First-principles data

Formula	Space group	System	Method	Remark	Result
Ti2NbTe6	C2/m	-	optB88-vdW	-	ΔE<sub>f</sub> -0.69 eV/atom
La2RhPdGe4	Pm	-	DFT-PBEsol	-	average DOS within approximately ±0.4 eV of the Fermi level 0.474 states/eV per atom
B<sub>4</sub>AlSbP<sub>2</sub>As<sub>2</sub>	Imm2	-	DFT (r2SCAN)	doubtful: the cell and its end members may not have kept one structure	ΔE<sub>mix</sub> vs. Imm2 B<sub>4</sub>AlP<sub>3</sub>As<sub>2</sub> and Imm2 B<sub>4</sub>AlSb<sub>3</sub>As<sub>2</sub> 27.52 meV/atom
Sb<sub>4</sub>Se<sub>3</sub>	C2/m	chlorine substitutional on selenium (Cl<sub>Se</sub>) (site 3 of 3), 1 of 18 replaced	r²SCAN+D3(BJ)	-	substitution energy -0.10 eV
Sr4SbTe3	Pm-3m	Sn substituting for Sb, 1 in 4	DFT (r2SCAN)	-	average DOS within approximately ±0.4 eV of the Fermi level 0.501 states/eV per atom
Pt<sub>3</sub>RhCa<sub>2</sub>	R-3m	neutral hydrogen interstitial (H<sub>i</sub>), 24-atom supercell, referenced to the pure elements	rev-vdW-DF2	doubtful: it includes the strain energy of another functional's geometry	E<sub>form</sub> 0.42 eV
Ni2Sn2Sb	P-1	Bi substituting for Sb, 1 in 6	DFT-PBEsol	-	lattice parameter a 3.997 Å; lattice parameter b 5.130 Å; c-axis length 9.135 Å; average distance from the impurity site to the 5 nearest atoms 2.717 Å; change in cell volume per atom 0.711 %
Fe<sub>2</sub>USi<sub>2</sub>	I4/mmm	(100) facet, 7.8 Å thick film	DFT (LDA)	doubtful: it includes the strain energy of another functional's geometry	specific surface energy 2.68 J/m²
Ga<sub>2</sub>Fe<sub>5</sub>Mn<sub>5</sub>	C2/m	-	DFT (r2SCAN)	doubtful: it includes the strain energy of another functional's geometry	ΔE<sub>f</sub> 0.25 eV/atom
Ag2MnAlS4	C2	-	hybrid DFT (HSE06)	-	calculated bandgap 0.00 eV
Zn<sub>8</sub>RhMg<sub>3</sub>	Cm	neutral vacancy on the zinc sublattice (V<sub>Zn</sub>) (site 2 of 4), 36-atom supercell, referenced to the pure elements	PET-MAD-S 1.6 (machine-learned potential)	-	E<sub>form</sub> 0.78 eV
Sn<sub>2</sub>Cu<sub>4</sub>Hf<sub>4</sub>Si<sub>2</sub>As<sub>3</sub>P	Fmm2	-	DFT (r2SCAN)	-	mean P–neighbor distance (8 nearest neighbors) 2.607 Å